First-principles data

crystal; symmetry; case; functional; result
As2Ga3Sb; P3m1, #156; at the lattice parameters of In3As2Sb; r²SCAN-L; D(E) averaged from about 0.2 eV below to about 0.2 eV above E_F 0.054 states/eV per atom
MoNSiW; Pmm2, #25; -; DFT-LDA; "D(E) averaged from about 0.2 eV below to about 0.2 eV above E_F 0.405 states/eV per atom; average band velocity magnitude at E_F 3.756 10⁵ m/s"